First-principles data

| Formula | Theory | Remark | Result |
|---|---|---|---|
| Ba$_2$ZrO$_4$(110)/CdZnTe$_2$(100) [zincblende (110)] heterojunction | r2SCAN+rVV10 with HSE06 band edges | - | valence band offset ΔE$_v$ (positive if lower in the substrate) -1.91 eV; conduction band offset ΔE$_c$ (positive if lower in the substrate) 1.17 eV |
| WN(0001) on YScO$_3$(110) | r2SCAN+rVV10 | - | minimum atom–atom distance between film and substrate 1.84 Å; dipole potential step across the interface 3.34 eV |
| P63/mmc La(0001) on R3m InGaZnO4(11-20) | r2SCAN+rVV10 with HSE06 band edges | this method failed a lab check: a barrier's change between two metals on one substrate | E$_c$ − E$_F$ at the interface -0.186 eV; E$_F$ − E$_v$ at the interface 3.17 eV |
| YBO$_3$(100) contacted by Cu(111) | r2SCAN+rVV10 with HSE06 band edges | this method failed a lab check: a barrier's change between two metals on one substrate | E$_c$ − E$_F$ at the interface 3.22 eV; E$_F$ − E$_v$ at the interface 3.90 eV |
| MgI$_2$(0001)/NiBr$_2$(0001) heterojunction | r2SCAN+rVV10 with HSE06 band edges | - | valence band offset ΔE$_v$ (positive if lower in the substrate) 0.450 eV; conduction band offset ΔE$_c$ (positive if lower in the substrate) 1.31 eV |
| R-3m Cs2O(0001) on Fd-3m C(111), fit 4 | r2SCAN+rVV10 | - | minimum atom–atom distance between film and substrate 3.11 Å |
| MgCl$_2$(0001)/HfSe$_3$(001) heterojunction | r2SCAN+rVV10 with HSE06 band edges | - | valence band offset ΔE$_v$ (positive if lower in the substrate) -3.29 eV; conduction band offset ΔE$_c$ (positive if lower in the substrate) 2.88 eV |
| cubic C(111) contacted by TiSi(001), coincidence cell 4 | r2SCAN+rVV10 with HSE06 band edges | this method failed a lab check: a barrier's change between two metals on one substrate | E$_c$ − E$_F$ at the interface 4.06 eV; E$_F$ − E$_v$ at the interface 1.25 eV |
| Fm-3m NaF(100) on Pca21 ZrO2(100) | r2SCAN+rVV10 with HSE06 band edges | - | valence band offset ΔE$_v$ (positive if lower in the substrate) -2.51 eV; conduction band offset ΔE$_c$ (positive if lower in the substrate) 0.822 eV |
| Fe(111) on SrZnO$_2$(001) | r2SCAN+rVV10 | - | minimum atom–atom distance between film and substrate 1.86 Å; dipole potential step across the interface -0.190 eV |
| Ga contact to BP(110) | DFT-r2SCAN | - | interfacial energy 1.34 J/m2 |
| MgO(100) contacted by Sc$_2$C(0001) | r2SCAN+rVV10 with HSE06 band edges | this method failed a lab check: a barrier's change between two metals on one substrate | E$_c$ − E$_F$ at the interface 0.988 eV; E$_F$ − E$_v$ at the interface 5.71 eV |